DFT results

Crystal  Symmetry  Functional  Width of the photon-energy range with hyperbolic dispersion [eV]  Average interband ε₂ between 800 and 2500 nm
CaGePd  P-62m  r2SCAN meta-GGA  0.00  31
Ag3Y2Zn  Pmm2  r2SCAN meta-GGA  0.00  43
AlPtYZn2  Imm2  r2SCAN meta-GGA  0.00  38
SrPt2Bi4  P42/mnm  r2SCAN+rVV10  0.00  42
Al3Ca2Cu7  P2/m  r2SCAN meta-GGA  0.00  36
CIrY  P4_2/mmc  r2SCAN meta-GGA  0.00  19
AuCu3Sr4  Pmm2  r2SCAN meta-GGA  0.00  25
MgRh4Y5  P4/mmm  r2SCAN meta-GGA  0.00  33
AgIn2Sr2  C2/m  r2SCAN meta-GGA  0.00  31
Ba3Rh4Zn2  C2/m  r2SCAN meta-GGA  0.00  28
AgY2  Pnma  r2SCAN meta-GGA  0.00  31
IrLa2Zn  P2_1/m  r2SCAN meta-GGA  0.00  38
As2Cu2Li2Sr  R-3m  r2SCAN meta-GGA  0.00  0.66
Ni3Te2  C2/m  r2SCAN+rVV10  0.00  28
MgSr2Zn7  P-4m2  r2SCAN meta-GGA  0.00  31
Au3Cu2Pd7  Fmmm  r2SCAN meta-GGA  0.00  37
YCu9Si2  I41/amd  r2SCAN meta-GGA  0.00  43
Hf4S8Sr  R-3m  r2SCAN meta-GGA  1.00  0.85
GaPt2Si2  P6_3/mmc  r2SCAN meta-GGA  0.00  27
LaY2Al9  R-3m  r2SCAN meta-GGA  0.00  63
AgAu4Ca2Si3  P-4m2  r2SCAN meta-GGA  0.00  26
LaCuIn5  P4/mmm  r2SCAN meta-GGA  0.00  50
Sc2Zn  Cmcm  r2SCAN meta-GGA  0.00  30
In2Ga6Al  Cmmm  r2SCAN meta-GGA  0.00  88